DFT results

With LAK, we obtain for RuPtGa$_2$ intermetallic (P4/mmm, No. 123) a volume of 14.5 Å³/atom.
With GGA-PBEsol, we obtain for AlHf$_4$PC$_2$ (P-6m2, No. 187) (remark: without LO-TO splitting) a highest zone-center phonon of 573 cm-1.